Computed values

r2SCAN + transition-state theory gives oxygen vacancy in amorphous In–Ga–Zn–O (In:Ga:Zn = 5:1:6) (162-atom supercell, sample 5) (remark: a learned potential made the glass; not checked against measurements) a common logarithm of the defect's diffusion coefficient in cm² s⁻¹, charge state +2, 100 °C of -15.0, a common logarithm of the defect's diffusion coefficient in cm² s⁻¹, charge state +2, 200 °C of -12.1, a common logarithm of the defect's diffusion coefficient in cm² s⁻¹, charge state +2, 300 °C of -10.2 and a common logarithm of the defect's diffusion coefficient in cm² s⁻¹, charge state +2, 400 °C of -8.9.
scalar-relativistic MP2 gives an isolated pair of neutral Kr and Pd atoms (lowest electronic state found, relative to the separate atoms) (remark: not checked against measurements) a pair interaction energy at an interatomic distance of 0.45 Å of 3398.1 eV, a pair interaction energy at an interatomic distance of 0.5 Å of 2429.6 eV, a pair interaction energy at an interatomic distance of 0.6 Å of 1350.7 eV, a pair interaction energy at an interatomic distance of 0.7 Å of 811.4 eV, a pair interaction energy at an interatomic distance of 0.8 Å of 499.9 eV and a pair interaction energy at an interatomic distance of 0.9 Å of 306.1 eV.
HSE06-D3(BJ)//r2SCAN+rVV10 predicts that the reaction BuCCH → C6H9* + H* (by C-H scission; BuCCH = 1-hexyne) on amorphous HfO2 with 6.7 OH/nm² (surface cell area 1.19 nm²) (remark: not checked against measurements; one patch of a glass that a learned potential made) has a final-state energy with products adsorbed, relative to reactants at infinite separation of -0.44 eV.
r2SCAN predicts that the (30-35) twin boundary of WC-structured MoP has a site-to-nucleus distance of the largest interstitial site of 2.15 Å.
r2SCAN on r2SCAN+rVV10 geometries gives a surface Ru atom (bonded to H, 6 Al and 4 Ru; 0.1 Å above the adsorbate-free surface's top heavy atom) beside intact adsorbed Pt(MeCp)Me3 on bare RuAl(110) (coverage 1.00 per nm²) (remark: partly dissociated, with a bond stretched by over 18%; at best metastable, as a reacted form is lower) a Q_Bader of Ru (ground state) of -1.73 e and a Bader charge of Ru with the core hole (hole charge included) of -1.55 e.
ωB97M-V//ωB97X-D3(BJ) predicts that the reaction HOBr⁺(g) → OH⁺(g) + Br(g) (remark: not checked against measurements) has a 0 K dissociation energy of 4.53 eV.
B2GP-PLYP-D3(BJ)//ωB97X-D3(BJ) predicts that the gas-phase ion-pair formation e⁻ + iPrNH2 → iPr⁺ + NH2⁻ + e⁻ (parent molecule: isopropylamine) (remark: not checked against measurements) has a minimum energy thermochemically required for the reaction at 0 K of 10.18 eV.
r2SCAN predicts that an In atom (bonded to 5 O; 3.46 Å from the defect) at an O vacancy (charge +2; the missing O was bonded to 2 Ga and 1 Zn; nearest metals Ga at 2.3 Å, Zn at 2.4 Å, Ga at 2.4 Å, Ga at 3.1 Å and In at 3.5 Å) in amorphous InGaZnO4 (a-InGaZnO4) (remark: not checked against measurements; a learned potential made the glass; without the cell's charged background, about 0.2 eV higher per unit of positive charge; with the core hole its sign may differ) has an initial-state In 1s core-level shift (CLS) from the mean In binding energy in the defect-free film of -0.22 eV and an initial-state contribution to the In 1s binding energy shift, referenced to the same atom with no defect present of 0.01 eV.
harmonic transition-state theory on RPBE//rev-vdW-DF2 predicts that the surface reaction Ta(CH3)4Cl_ads + H_ads → Ta(CH3)3Cl_ads + CH4_ads on Al-terminated Al3Ta(110) (remark: a lower path, on which other bonds change too, may exist) has a log10 of the reverse reaction rate per site in s⁻¹ at unit coverages and 300 °C of -9.9.
r2SCAN+rVV10 predicts that a free-standing (-111) film of 8 cation layers cut from monoclinic (P21/c) Hf0.5Zr0.5O2 (Hf and Zr in alternate planes, with 4 H2O taken up on each face per 44 Å² cell) (remark: not checked against measurements; some molecules are loosely bound and turn easily; sensitive to the arrangement of H; the k-mesh can miss a band edge) has an ionization potential (IP) at the face with the higher vacuum level of 5.59 eV, an ionization potential (IP) at the face with the lower vacuum level of 5.54 eV, an electron affinity of the surface with the higher vacuum level of 1.28 eV, an EA (lower-vacuum-level face) of 1.23 eV and a theoretical bandgap (counting any surface states) of 4.3 eV.
HSE06 predicts that oxygen vacancy with 2 incorporated hydrogen atoms near the interface of amorphous SiO2 on amorphous InGaZnO4 (0.3 Å from interface 1 on the amorphous SiO2 side) (remark: one site in one model; not checked against measurements) has a binding energy against dissociation into 2 free H atoms (positive = bound), with charge +1 conserved of 3.52 eV and a binding energy against dissociation into 2 free H atoms (positive = bound), with charge 0 conserved of 5.03 eV.
HISS predicts that silicon-site zirconium in beta-Si3N4 (spin-polarized, total moment 0 μB at charge state 0 and 1 μB at charge state -1) (remark: such values missed their lab check) has an emission bandwidth at 0 K for electron capture by a center of charge 0 of 0.52 eV and a photoluminescence linewidth at 0 K for recombination of a valence-band hole with the defect in charge state -1 of 0.57 eV.
r2SCAN predicts that oxygen-site fluorine in rock-salt MgO (net charge +1 e) has a F off-centering distance d_off of 0.00 Å.
HSE06 on r2SCAN geometries gives Si (Fd-3m, no. 227) (under uniaxial tension along [211], all other stress components relaxed) (remark: the same calculation in r2SCAN missed its lab check; a rough estimate, from a coarse k-mesh) an ideal tensile strength (ITS) estimate at the critical strain from r2SCAN of 23.9 GPa.
r2SCAN+rVV10//rev-vdW-DF2 gives CHNHC(ads) → CNHC(ads) + H(ads) on the Ni(111) surface (remark: the same calculation in rev-vdW-DF2 missed its lab check) an activation energy from the adsorbed reactant of 0.95 eV.
ωB97M-V//ωB97X-D3(BJ) predicts that the gas-phase dissociation ZnCl(Me-amd)⁻ → Zn(Me-amd) + Cl⁻ (Me-amd: N,N'-dimethylacetamidinato) (remark: not checked against measurements) has a 0 K dissociation energy of 1.20 eV.
r2SCAN+rVV10 predicts that monoclinic (P21/c) ZrO2 with uncompensated vacancies on 1.56% of the O sites (clamped to the polar phase's (001) plane at 0% biaxial strain, in its own lowest orientation, Zr32O63 cell) (remark: not checked against measurements) has a theoretical bandgap (counting any defect levels) of 1.6 eV.
LAK on r2SCAN geometries gives a Zn atom (neighbours O at 1.91, 1.99, 2.06 and 2.18 Å; nearest metal Zn at 2.67 Å; 2.04 Å from the defect) at an O vacancy (charge +2; the missing O was bonded to 1 In, 2 Ga and 1 Zn; nearest metals Zn at 2.0 Å, In at 2.1 Å, Ga at 2.2 Å, Ga at 2.3 Å and In at 3.7 Å) in a-InGaZnO (In:Ga:Zn = 3:1:2) (remark: such values missed their lab check; a learned potential made the glass; includes a lasting rearrangement of the glass) a C_Q (e²qQ/h) of ⁶⁷Zn of -27.8 MHz and a quadrupole asymmetry parameter η of 0.68.
r2SCAN+rVV10 gives a 6-atom W cluster on monolayer h-BN (unreacted with the surface) (remark: this method missed its lab check) an energy of the heaped or upright form less the flat-lying form of -3.19 eV.
harmonic transition-state theory on RPBE//rev-vdW-DF2 predicts that the reaction Ti(N(CH3)2)2(NH3)(Cp)* → Ti(N(CH3)2)2(Cp)* + NH3* on N/Ti-terminated TiN(100) has a log10 of the forward rate coefficient in s⁻¹ at 200 °C of 7.6, a log10 of the forward rate coefficient in s⁻¹ at 300 °C of 8.2, a log10 of the forward rate coefficient in s⁻¹ at 400 °C of 8.7 and a log10 of the reverse reaction rate per site in s⁻¹ at unit coverages and 300 °C of 0.7.
B2GP-PLYP-D3(BJ)//ωB97X-D3(BJ) gives the dissociation of AlCl(OH2) into Al(OH2) and Cl in the gas phase (remark: not checked against measurements; a structure keeps a stray imaginary mode) a bond strength (BDE, 0 K) of 5.13 eV.
HISS gives oxygen vacancy with 2 incorporated chlorine atoms near the interface of amorphous Al2O3 on amorphous InGaZnO4 (0.6 Å from interface 1 on the amorphous Al2O3 side) (remark: one site in one model; not checked against measurements) a binding energy against dissociation into 2 free Cl atoms (positive = bound), with charge 0 conserved of 7.62 eV.
r2SCAN+rVV10 gives monoclinic (P21/c) Hf0.5Zr0.5O2 where La and Ge occupy 6.25% and 3.12% of the cation sites and compensating vacancies occupy 1.56% of the O sites (fully relaxed, single Zr15Hf14La2GeO63 SQS) an average AIM (Bader) charge of La of 2.14 e, an average AIM (Bader) charge of Hf of 2.72 e, an average AIM (Bader) charge of Zr of 2.68 e, an average AIM (Bader) charge of Ge of 2.52 e and an average AIM (Bader) charge of O of -1.35 e.
HSE06-D3(BJ)//r2SCAN+rVV10 predicts that the reaction O-H* + MoO2Cl2 → O-MoO2Cl* + HCl at a full inhibitor layer of (dimethylamino)trimethylsilane (bound by SiMe3(NMe2) + H* → SiC3H9* + C2H7N; 2.7 per nm²) on amorphous MoO3, OH coverage 4.1 nm⁻² (native MoOx model) (surface cell area 1.46 nm²) (remark: not checked against measurements; a surface atom is drawn up, over an unknown barrier; from a constrained structure, not a true saddle; one patch of a glass that a learned potential made; the products lie above the transition state) has a transition-state energy referenced to the reactants at infinite separation of -0.14 eV and a change in transition-state energy due to the inhibitor (inhibited − uninhibited, most favorable site on each) of -0.40 eV.
r2SCAN gives aluminum at an interstitial site in cubic CdS (F-43m, no. 216) (remark: the guest may have taken a host atom's site) a Bader charge of the Al atom in charge state +1 of 2.15 e.
r2SCAN with HSE06 band edges gives aluminum-site gallium in alpha-AlF3 (R-3c, no. 167) (remark: an unsure finite-size correction; the host's gap may be too narrow) a trap level Et − Ev (0/2-) of 9.59 eV and a trap depth Ec − Et (0/2-) of 0.93 eV.
PBEsol ΔSCF on r2SCAN+rVV10 geometries gives a C atom (in CO; bonded to O, and to 3 Ru of the surface) of reacted W(CO)6 (split into C5O5W (on Ru) and CO (on Ru)) on pristine Ru(0001) (areal coverage of 0.99 per square nanometer) (remark: its lab check passed, but had no case like this; other products may be lower) a C 1s binding energy (referenced to the Fermi level, calibrated to one measured line) of 285.23 eV.
B2GP-PLYP-D3(BJ)//ωB97X-D3(BJ) predicts that gaseous ZrMeF (name: fluoro(methyl)zirconium) (remark: not checked against measurements; a ground state's spin is unsure) has a first vertical ionization energy of 6.81 eV and an AIE of 6.61 eV.
r2SCAN+rVV10 gives anatase TiO2 with 2 In for Ti and 1 O vacancy in 24 formula units (lowest arrangement found, stress-free, space group Pmm2, the ideal anatase cell's axes a ≤ b) (remark: this method missed its lab check) a frequency of the soft mode polarized along a of 60 1/cm, a soft-mode wavenumber along b of 249 1/cm, a c-axis soft-mode frequency of 311 1/cm, a Δε_soft/ε_ion along a of 0.16, a soft-mode share of the b-axis lattice permittivity of 0.50 and a soft-mode dielectric strength normalised to the sum over all polar phonons (E ∥ c) of 0.22.
ωB97M-V//ωB97X-D3(BJ) predicts that the gas-phase dissociation Pt(PMe3)⁻ → Pt⁻ + PMe3 (remark: not checked against measurements; includes a large, rough spin-orbit shift; more diffuse functions might bind the anion more) has a 0 K dissociation energy of 1.27 eV.
r2SCAN+rVV10 predicts that pseudomorphic Nb on Pd(100) has a lattice mismatch strain with respect to the film's own bcc (100) (positive for a film in tension) of -16.5 % and an epitaxial strain relative to fcc (100) at the same volume per atom (positive = tensile) of -6.3 %.
r2SCAN on r2SCAN+rVV10 geometries predicts that an N atom (bonded to 2 C and Hf; one of 4 alike) of gaseous tetrakis(diethylamido)hafnium (Hf(NEt2)4) (isolated molecular species) has a Q_Bader of N (ground state) of -1.29 e, a Bader charge of N with the core hole (hole charge included) of -1.20 e and a highest minus lowest initial-state N 1s core-level shift (CLS) among like atoms of 0.20 eV.